Calculated properties

GGA-PBE gives indium antimonide in Pmmn, #59 a density of states N(E) averaged over approximately EF ± 0.4 eV of 0.440 states/eV per atom.
PBE+D3(BJ) gives ReMoS4 in P-3m1, #164 (under 4 GPa pressure) a density of states N(E) averaged over approximately EF ± 0.4 eV of 0.427 states/eV per atom.
optB88-vdW gives Mg14AlCd in P-6m2 a density of states N(E) averaged over approximately EF ± 0.4 eV of 0.374 states/eV per atom.
vdW-DF2 predicts that Ni6Pd3PtCo2 in Pmm2, #25 has a density of states N(E) averaged over approximately EF ± 0.4 eV of 1.397 states/eV per atom, a spin polarization P close to the Fermi level of -69.42 % and a maximum atom-resolved spin moment of 1.883 μB.
GGA-PBE predicts that HfTa2NbO8 in Imm2 (-2% uniaxial strain along [010]) has a density of states N(E) averaged over approximately EF ± 0.4 eV of 0.383 states/eV per atom, an elastic strain energy of 5.818 meV/atom and an axial stress under uniaxial loading (tensile positive) of -7.128 GPa.
WC gives In3Ag12Au in Pmmm, #47 (uniaxially strained by +1.6% along [010]) a density of states N(E) averaged over approximately EF ± 0.4 eV of 0.293 states/eV per atom.
DFT-LDA gives FeMnGe2 in P6/mmm, #191 ((0001) in-plane biaxial strain of +1%) a density of states N(E) averaged over approximately EF ± 0.4 eV of 0.942 states/eV per atom, a spin polarization P close to the Fermi level of -15.15 %, a maximum atom-resolved spin moment of 1.437 μB, an elastic strain energy of 3.385 meV/atom and a half-trace of the in-plane stress tensor (compression negative) of 3.770 GPa.
GGA-PBE predicts that Ti2HfCN2 in P3m1 (+3% uniaxial strain along [0001]) has a density of states N(E) averaged over approximately EF ± 0.4 eV of 0.352 states/eV per atom, an elastic strain energy of 11.57 meV/atom and an axial stress under uniaxial loading (tensile positive) of 11.56 GPa.
PW91 predicts that In8AuCuMn2 in P422, #89 has a density of states N(E) averaged over approximately EF ± 0.4 eV of 0.511 states/eV per atom, a spin polarization P close to the Fermi level of 1.72 % and a maximum atom-resolved spin moment of 3.676 μB.
GGA-PBEsol predicts that WTa7C6Si2 in Cm, #8 has a density of states N(E) averaged over approximately EF ± 0.4 eV of 0.380 states/eV per atom.
r²SCAN gives Ni6PtFe in Cmcm, #63 ((010) in-plane biaxial strain of +1.5%) a density of states N(E) averaged over approximately EF ± 0.4 eV of 0.883 states/eV per atom, a spin polarization P close to the Fermi level of -64.91 % and a maximum atom-resolved spin moment of 3.177 μB.
GGA-PBE gives MnPdPtNi9 in P4mm a density of states N(E) averaged over approximately EF ± 0.4 eV of 1.316 states/eV per atom, a spin polarization P close to the Fermi level of -37.17 % and a maximum atom-resolved spin moment of 3.058 μB.
GGA-PBEsol gives Ti9ZrGe6 in Amm2, #38 ((010) in-plane biaxial strain of -0.8%) a density of states N(E) averaged over approximately EF ± 0.4 eV of 0.701 states/eV per atom, an elastic strain energy of 2.329 meV/atom and a half-trace of the in-plane stress tensor (compression negative) of -2.244 GPa.
r²SCAN predicts that Sn4SSe5Te2 in P3m1 has a density of states N(E) averaged over approximately EF ± 0.4 eV of 0.226 states/eV per atom.
GGA-PBEsol predicts that MgCdTe2 in P4/mmm, #123 (remark: doubtful) has a density of states N(E) averaged over approximately EF ± 0.4 eV of 0.222 states/eV per atom.
revTPSS predicts that Al2TaTi5C4 in P3m1, #156 has a density of states N(E) averaged over approximately EF ± 0.4 eV of 0.326 states/eV per atom.
AM05 gives Hf6C5 in C2/m, #12 ((001) in-plane biaxial strain of +0.8%) a density of states N(E) averaged over approximately EF ± 0.4 eV of 0.232 states/eV per atom.
GGA-PBEsol predicts that Na5In3O4 in C2/m, #12 has a density of states N(E) averaged over approximately EF ± 0.4 eV of 0.232 states/eV per atom.
r²SCAN gives TaTi2HfSi8 in Pm, #6 (under 8 GPa pressure) a density of states N(E) averaged over approximately EF ± 0.4 eV of 0.314 states/eV per atom.
GGA-PBE predicts that Ru5CoLu2B4 in Cmmm, #65 ((010) in-plane biaxial strain of +1%) has a density of states N(E) averaged over approximately EF ± 0.4 eV of 0.654 states/eV per atom.
rev-vdW-DF2 predicts that alpha-silver(II) fluoride in Pbca, #61 (uniaxially strained by -1% along [100]) has a density of states N(E) averaged over approximately EF ± 0.4 eV of 0.575 states/eV per atom, an elastic strain energy of 0.195 meV/atom and an axial stress under uniaxial loading (tensile positive) of -0.345 GPa.
GGA-PBEsol predicts that In8RhLa2 in P4/mmm, #123 has a density of states N(E) averaged over approximately EF ± 0.4 eV of 0.416 states/eV per atom.
r²SCAN gives Nb4NaO5F in P4/mmm, #123 ((001) in-plane biaxial strain of -2%) a density of states N(E) averaged over approximately EF ± 0.4 eV of 0.205 states/eV per atom, an elastic strain energy of 18.10 meV/atom and a half-trace of the in-plane stress tensor (compression negative) of -11.39 GPa.
r²SCAN+rVV10 gives Pt7FeNi8 in Fmmm a density of states N(E) averaged over approximately EF ± 0.4 eV of 0.912 states/eV per atom, a spin polarization P close to the Fermi level of -58.38 % and a maximum atom-resolved spin moment of 3.369 μB.